Calculated properties

LAK on r2SCAN geometries gives heavily bromine-doped β-Ga₂O₃ (C2/m) with dopants occupying 2.78% of the oxygen sites (1.6×10²¹ atoms/cm³) (periodic array of neutral dopants, site beside 3 Ga (1 of them tetrahedral), at the undoped r2SCAN lattice, no spin-orbit coupling) (remark: not checked against measurements; forms that distort the whole host were lower) a shift of the valence band edge on doping (aligned at the host's cores) of 0.077 eV, a spectral weight kept by the valence band edge of 79 %, a share of the valence band edge on Br of 10 %, a shift of the conduction band edge on doping (aligned at the host's cores) of 0.010 eV, a spectral weight kept by the conduction band edge of 96 % and a share of the conduction band edge on Br of 1.1 %.

TASK on r2SCAN geometries predicts that GaAs (F-43m) with Cd on 6.25% of the Ga sites (1.4×10²¹ cm⁻³) (periodic array of neutral dopants, at the undoped r2SCAN lattice, no spin-orbit coupling) (remark: not checked against measurements) has a shift of the valence band edge on doping (aligned at the host's cores) of 0.193 eV, a spectral weight kept by the valence band edge of 92 %, a share of the valence band edge on Cd of 4.4 %, a shift of the conduction band edge on doping (aligned at the host's cores) of 0.145 eV, a spectral weight kept by the conduction band edge of 93 % and a share of the conduction band edge on Cd of 0.9 %.

r2SCAN gives zinc-blende SiC (3C, F-43m) containing 4.5×10²⁰ Al atoms/cm³ in place of 0.926% of the Si atoms (periodic array of neutral dopants, at the undoped r2SCAN lattice, no spin-orbit coupling) (remark: not checked against measurements) a shift of the valence band edge on doping (aligned at the host's cores) of 0.047 eV, a spectral weight kept by the valence band edge of 91 %, a share of the valence band edge on Al of 1.2 %, a shift of the conduction band edge on doping (aligned at the host's cores) of 0.024 eV, a spectral weight kept by the conduction band edge of 100 % and a share of the conduction band edge on Al of 0.4 %.

LAK on r2SCAN geometries gives In₂O₃ (cubic, Ia-3) with a substitutional Sc content of 9.5×10²⁰/cm³ (3.12% of In lattice sites) (periodic array of neutral dopants, site beside 6 O, at the undoped r2SCAN lattice, site symmetry 2, no spin-orbit coupling) (remark: not checked against measurements; another form is close in energy, and other methods may prefer it) a shift of the valence band edge on doping (aligned at the host's cores) of -0.001 eV, a spectral weight kept by the valence band edge of 96 %, a share of the valence band edge on Sc of 0.1 %, a shift of the conduction band edge on doping (aligned at the host's cores) of 0.089 eV, a spectral weight kept by the conduction band edge of 98 % and a share of the conduction band edge on Sc of 0.6 %.

r2SCAN predicts that germanium-doped R3m InGaZnO₄ with a dopant concentration of 1.4×10²¹ cm⁻³ (11.1% of the gallium sites) (crystal with Ga and Zn in separate layers, periodic array of neutral dopants, at the undoped r2SCAN lattice, no spin-orbit coupling) (remark: not checked against measurements) has a shift of the valence band edge on doping (aligned at the host's cores) of -0.061 eV, a spectral weight kept by the valence band edge of 98 %, a share of the valence band edge on Ge of 0.1 %, a shift of the conduction band edge on doping (aligned at the host's cores) of -0.142 eV, a spectral weight kept by the conduction band edge of 98 % and a share of the conduction band edge on Ge of 3.4 %.

LAK on r2SCAN geometries predicts that Si (Fd-3m) doped with 1.56 at.% substitutional B (7.7×10²⁰ cm⁻³) (periodic array of neutral dopants, at the undoped r2SCAN lattice, no spin-orbit coupling) (remark: not checked against measurements) has a shift of the valence band edge on doping (aligned at the host's cores) of 0.086 eV, a spectral weight kept by the valence band edge of 99 %, a share of the valence band edge on B of 2.3 %, a shift of the conduction band edge on doping (aligned at the host's cores) of 0.073 eV, a spectral weight kept by the conduction band edge of 100 % and a share of the conduction band edge on B of 0.6 %.

LAK on r2SCAN geometries gives Al-doped SiGe (F-43m, 6.25% of Si sites substituted, 1.5×10²¹ cm⁻³) (ordered alloy, periodic array of neutral dopants, at the undoped r2SCAN lattice, no spin-orbit coupling) (remark: not checked against measurements) a shift of the valence band edge on doping (aligned at the host's cores) of 0.182 eV, a spectral weight kept by the valence band edge of 95 %, a share of the valence band edge on Al of 3.6 %, a shift of the conduction band edge on doping (aligned at the host's cores) of 0.103 eV, a spectral weight kept by the conduction band edge of 98 % and a share of the conduction band edge on Al of 1.7 %.

HSE06 on r2SCAN geometries gives zirconium-doped R3m InGaZnO₄ with a dopant concentration of 3.1×10²¹ cm⁻³ (25% of the indium sites) (crystal with Ga and Zn in separate layers, periodic array of neutral dopants, at the undoped r2SCAN lattice, no spin-orbit coupling) (remark: not checked against measurements) a shift of the valence band edge on doping (aligned at the host's cores) of -0.024 eV, a spectral weight kept by the valence band edge of 98 %, a share of the valence band edge on Zr of 0.1 %, a shift of the conduction band edge on doping (aligned at the host's cores) of -0.092 eV, a spectral weight kept by the conduction band edge of 94 % and a share of the conduction band edge on Zr of 1.7 %.

r2SCAN on r2SCAN+rVV10 geometries predicts that 2H-phase MoS₂ (P63/mmc) with 12.5% substitution of Re for Mo (dopant density 2.3×10²¹ cm⁻³) (bulk layered crystal, periodic array of neutral dopants, at the undoped r2SCAN+rVV10 lattice, no spin-orbit coupling) (remark: not checked against measurements) has a shift of the valence band edge on doping (aligned at the host's cores) of -0.098 eV, a spectral weight kept by the valence band edge of 98 %, a share of the valence band edge on Re of 5.6 %, a shift of the conduction band edge on doping (aligned at the host's cores) of -0.120 eV, a spectral weight kept by the conduction band edge of 95 % and a share of the conduction band edge on Re of 15 %.

HSE06 on r2SCAN geometries gives germanium-doped InAs (F-43m) with a dopant concentration of 6.6×10²⁰ atoms/cm³ (3.7% of the arsenic replaced) (periodic array of neutral dopants, at the undoped r2SCAN+rVV10 lattice, no spin-orbit coupling) (remark: not checked against measurements) a shift of the valence band edge on doping (aligned at the host's cores) of 0.179 eV, a spectral weight kept by the valence band edge of 88 %, a share of the valence band edge on Ge of 9.7 %, a shift of the conduction band edge on doping (aligned at the host's cores) of 0.085 eV, a spectral weight kept by the conduction band edge of 98 % and a share of the conduction band edge on Ge of 1.6 %.

LAK on r2SCAN geometries predicts that Fd-3m Si with [Ge_Si] = 1.5×10²¹ cm⁻³ (3.12% of lattice sites) (periodic array of neutral dopants, at the undoped r2SCAN lattice, no spin-orbit coupling) (remark: not checked against measurements) has a shift of the valence band edge on doping (aligned at the host's cores) of 0.020 eV, a spectral weight kept by the valence band edge of 99 %, a share of the valence band edge on Ge of 4.9 %, a shift of the conduction band edge on doping (aligned at the host's cores) of 0.007 eV, a spectral weight kept by the conduction band edge of 99 % and a share of the conduction band edge on Ge of 3.9 %.

r2SCAN gives Si (Fd-3m) doped with 0.463 at.% substitutional Sn (2.3×10²⁰ cm⁻³) (periodic array of neutral dopants, at the undoped r2SCAN lattice, no spin-orbit coupling) (remark: not checked against measurements) a shift of the valence band edge on doping (aligned at the host's cores) of 0.010 eV, a spectral weight kept by the valence band edge of 99 %, a share of the valence band edge on Sn of 1.3 %, a shift of the conduction band edge on doping (aligned at the host's cores) of 0.000 eV, a spectral weight kept by the conduction band edge of 100 % and a share of the conduction band edge on Sn of 0.7 %.

TASK on r2SCAN geometries predicts that H-doped SnO₂ (P42/mnm, 3.12% of O sites substituted, 1.7×10²¹ cm⁻³) (periodic array of neutral dopants, at the undoped r2SCAN lattice, no spin-orbit coupling) (remark: not checked against measurements) has a shift of the valence band edge on doping (aligned at the host's cores) of -0.079 eV, a spectral weight kept by the valence band edge of 94 %, a share of the valence band edge on H of 0.0 %, a shift of the conduction band edge on doping (aligned at the host's cores) of 0.261 eV, a spectral weight kept by the conduction band edge of 92 % and a share of the conduction band edge on H of 2.8 %.

HSE06 on r2SCAN geometries predicts that GaN (P63mc) with Mg on 2.78% of the Ga sites (1.2×10²¹ cm⁻³) (periodic array of neutral dopants, at the undoped r2SCAN lattice, no spin-orbit coupling) (remark: not checked against measurements) has a shift of the valence band edge on doping (aligned at the host's cores) of 0.132 eV, a spectral weight kept by the valence band edge of 94 %, a share of the valence band edge on Mg of 0.5 %, a shift of the conduction band edge on doping (aligned at the host's cores) of 0.095 eV, a spectral weight kept by the conduction band edge of 99 % and a share of the conduction band edge on Mg of 0.2 %.

r2SCAN predicts that zinc-blende SiC (3C, F-43m) containing 7.6×10²⁰ Ga atoms/cm³ in place of 1.56% of the C atoms (periodic array of neutral dopants, at the undoped r2SCAN lattice, no spin-orbit coupling) (remark: not checked against measurements) has a shift of the valence band edge on doping (aligned at the host's cores) of -0.117 eV, a spectral weight kept by the valence band edge of 83 %, a share of the valence band edge on Ga of 1.1 %, a spin splitting of the valence band edge (minority minus majority) of 0.011 eV, a shift of the conduction band edge on doping (aligned at the host's cores) of 0.016 eV and a spectral weight kept by the conduction band edge of 98 %.

LAK on r2SCAN+rVV10 geometries gives 2H-MoSe2 (P63/mmc) with P on 2.08% of the Se sites (6.7×10²⁰ cm⁻³) (bulk layered crystal, periodic array of neutral dopants, at the undoped r2SCAN+rVV10 lattice, no spin-orbit coupling) (remark: not checked against measurements) a shift of the valence band edge on doping (aligned at the host's cores) of 0.126 eV, a spectral weight kept by the valence band edge of 87 %, a share of the valence band edge on P of 5.4 %, a shift of the conduction band edge on doping (aligned at the host's cores) of 0.033 eV, a spectral weight kept by the conduction band edge of 98 % and a share of the conduction band edge on P of 0.2 %.